compound	case	functional	remark	result
bare monoclinic ZrO2(-111)	C atom (bonded to 3 H and N; one of 5 alike) of intact adsorbed HfCp(NMe2)3, coverage 0.75 per nm²	HSE06 ΔSCF on r2SCAN+rVV10 geometries	not checked against measurements	C 1s core-level shift (CLS) from the C site with 3 H and one N as bonded neighbors in gas-phase Hf(C5H5)(NMe2)3 -0.49 eV
distorted cubic TaN(100) without adsorbates	C atom (in C3H9Si; bonded to 3 H and Si; one of 3 alike) of reacted SiMe3(NMe2) (split into C3H9Si (on N) and C2H6N (on Ta)), coverage = 0.65/nm2	RPBE ΔSCF on r2SCAN+rVV10 geometries	not checked against measurements; the thin slab distorts; the surface is metastable, as it has a lower form; the slab is probably too thin, so it may be 0.4 eV off; other products may be lower	C 1s core-level shift vs. C bound to 3 H and Si in gas-phase DMATMS after adding the work function of the adsorbate-free surface -1.44 eV
(101) face of alpha-cristobalite SiO2 carrying 4.9 hydroxyls per square nanometre as single silanols	C atom (in C4H12N2Sn; bonded to 3 H and N; C-N 1.46 Å; one of 3 alike) of the adsorbed product of the step O-Sn(NMe2)3* + H → O-Sn(NMe2)2* + HNMe2 (earlier: Sn(NMe2)4 binds at O-H and loses NMe2 as HNMe2), coverage = 0.61/nm2	HSE06 ΔSCF on r2SCAN+rVV10 geometries	not checked against measurements; the product may have lower forms	C 1s core-level shift (CLS) referenced to C with 3 H and one N as bonded neighbors in the isolated Sn(NMe2)4 molecule 0.39 eV
amorphous Al2O3 with 7.2 OH groups/nm²	C atom (in CH2O; bonded to 2 H and O, and to O of the surface) of reacted HCHO (turned into CH3O2 (with OH from the slab, on Al)), coverage = 0.90/nm2	PBEsol ΔSCF on r2SCAN+rVV10 geometries	not checked against measurements; one small patch, and a learned potential made the glass; the surface is metastable, as it has a lower form; other products may be lower	C 1s XPS chemical shift vs. the C atom bonded to 2 H and O in the free HCHO molecule -2.05 eV
pristine ruthenium (0001) substrate	C atom (in CH3O2S; bonded to 3 H and S) of reacted MeSO3H (split into CH3O2S (on Ru) and OH (on Ru)), coverage = 0.99/nm2	PBEsol ΔSCF on r2SCAN+rVV10 geometries	not checked against measurements; other products may be lower	core-level C 1s binding-energy shift (relative to C bonded to 3 H and S in gaseous MeSO3H, after adding the adsorbate-free surface's work function) -1.76 eV
hydroxylated m-HfO2(-111) slab with 2.3 singly coordinated and 2.3 bridge-bonded OH groups per nm² of surface	C atom (in C4H11HfN2; bonded to 2 H, N and Hf) of the adsorbed product of the step O-Hf(NMe2)3* → O-Hf(NMe2)(NMeCH2)* + HNMe2 (earlier: Hf(NMe2)4 binds at O-H and loses NMe2 as HNMe2), coverage = 0.76/nm2	HSE06 ΔSCF on r2SCAN+rVV10 geometries	not checked against measurements; the product may have lower forms	C 1s XPS chemical shift vs. C bonded to 3 H and one N in gaseous tetrakis(dimethylamido)hafnium -2.35 eV
H/Si(111) (1 ML, one H on each top Si)	C atom (in C3H9Si; bonded to 3 H and Si; one of 3 alike) of the adsorbed product of the step Si-H* + SiMe3(NMe2) → Si-SiMe3* + HNMe2, coverage = 0.87/nm2	PBEsol ΔSCF on r2SCAN+rVV10 geometries	not checked against measurements; the product may have lower forms	C 1s core-electron binding energy (CEBE) relative to that of C with 3 H and one Si as bonded neighbours in the free Me3SiNMe2 molecule -1.01 eV
bare, unpassivated NiSi(010) (space group No. 62, Pnma setting, b shortest)	C atom (in CH3Cl2Si; bonded to 3 H and Si) of reacted SiMeCl3 (split into CH3Cl2Si (on Ni and Si) and Cl (on Si)), coverage = 0.89/nm2	RPBE ΔSCF on r2SCAN+rVV10 geometries	not checked against measurements; the thin slab distorts; the surface is metastable, as it has a lower form; other products may be lower	core-level C 1s binding-energy shift (relative to C bonded to 3 H and Si in gaseous SiMeCl3, after adding the adsorbate-free surface's work function) -1.95 eV
Mo(110)-(2×1)-O (θ = 1/2, 3-fold hollow sites)	C atom (bonded to 3 H and C) of intact adsorbed butanal, coverage = 0.89/nm2	r2SCAN ΔSCF on r2SCAN+rVV10 geometries	not checked against measurements; the hole is probably overscreened in this small cell	core-level C 1s binding-energy shift (relative to C bonded to 3 H and C in gaseous butanal, after adding the adsorbate-free surface's work function) -1.09 eV; final-state (screening) part of the C 1s shift (relative to C bonded to 3 H and C in gaseous butanal, after adding the adsorbate-free surface's work function) -1.37 eV
pristine copper (111) substrate	C atom (bonded to 3 H and N) of intact adsorbed MeNH2, coverage = 1.14/nm2	PBEsol ΔSCF on r2SCAN+rVV10 geometries	not checked against measurements	core-level C 1s binding-energy shift (relative to C bonded to 3 H and N in gaseous MeNH2, after adding the adsorbate-free surface's work function) -0.82 eV
pristine (110) facet of rutile-type TiO2	C atom (in C3H9Si; bonded to 3 H and Si; C-Si 1.86 Å; one of 2 alike) of the adsorbed product of the step SiMe3(NMe2) → SiMe3* + NMe2*, coverage = 0.87/nm2	r2SCAN ΔSCF on r2SCAN+rVV10 geometries	not checked against measurements; the product may have lower forms	C 1s core-electron binding energy (CEBE) relative to that of C with 3 H and one Si as bonded neighbours in the free Me3SiNMe2 molecule -0.19 eV; ΔBE_initial(C 1s) vs. C bonded to 3 H and Si in SiMe3(NMe2)(g) 0.95 eV; final-state term of ΔE_B(C 1s) relative to C bonded to 3 H and Si in gaseous (CH3)3SiN(CH3)2 -1.14 eV
amorphous Si3N4 with 4.3 NH2 and 4.3 NH per nm²	C atom (in C6H10; bonded to 2 H and 2 C; one of 2 alike) of reacted 3-hexyne (inserted into a surface Si-N bond), coverage 0.86 per nm²	PBEsol ΔSCF on r2SCAN+rVV10 geometries	not checked against measurements; one small patch, and a learned potential made the glass; the surface is metastable, as it has a lower form; other products may be lower	core-level C 1s binding-energy shift (relative to C bonded to 2 H and 2 C in gaseous hexyne) -2.23 eV